DFT results

| Compound | System | Method | Remark | net number of Ru atoms deposited per unit area per cycle at 400 °C [atoms/nm²] | net number of Si atoms deposited per unit area per cycle at 400 °C [atoms/nm²] |
|---|---|---|---|---|---|
| thermal ALD of RuSi on Ru/Si-terminated CsCl-type RuSi(110) from Ru(dmbd)(CO)3, then SiH3CH3 | doses: 10 Pa for 2 s then 100 Pa for 10 s, with 5 s purges, dmbd: 2,3-dimethylbutadiene | a mean-field microkinetic model on rev-vdW-DF2 (worse than guessing on published processes) | this model missed its lab check; growth from the precursor alone may be false; the model has no sink for the precursor's carbon, so any that stays limits growth; self-limited growth, off the film's composition, with solid C favoured | 0.80 | 1.2 |